Calculated properties

Q: What does rev-vdW-DF2 give for ZrGeSSe3 in P1?
A: The mean interatomic distance between germanium and its 6 nearest neighbouring atoms is 2.674 Å.

Task: estimate the HSE06 hybrid DFT result for Ba8SiGeBr8 in P-1.
Answer: mean interatomic distance between germanium and its 6 nearest neighbouring atoms 3.247 Å

Q: What does r2SCAN meta-GGA give for monoclinic cobalt monogermanide in C2/m?
A: The mean interatomic distance between germanium and its 6 nearest neighbouring atoms is 2.405 Å.